First-principles data

compound & system & theory & remark & result \\
\hline
rhombohedral germanium(II) telluride & Ag_i center & r2SCAN+rVV10 & - & Bader charge on Ag for defect charge state q = +1 0.10 e; Bader charge on Ag for defect charge state q = -1 0.03 e \\
AgCl(100) & top Ag atom (originally bonded to 4 Cl) carrying 1 acac (the surface has 1 Cl fewer), 1.81 nm² supercell & r2SCAN+rVV10 & the whole slab distorted, so it may not be the real surface & Ag Bader charge 0.64 e; total ligand charge by Bader partitioning -0.65 e; outward displacement of the Ag atom -0.24 Å; minimum Ag-surface bond length 2.57 Å; number of unbroken bonds between the Ag atom and the surface 2 \\